Calculated properties

Task: estimate the DFT (r2SCAN) result for Y3Mg3Cu2Ga (No. 189).
Answer: electrons per atom (filled shells, Y 4d) 2.3, band centre from the Fermi level (filled shells, Y 4d) -1.65 eV, electrons per atom (filled shells, Cu 3d) 9.7, band centre from the Fermi level (filled shells, Cu 3d) -3.09 eV, electrons per atom (filled shells, Ga 4s) 1.5 and band centre from the Fermi level (filled shells, Ga 4s) -6.55 eV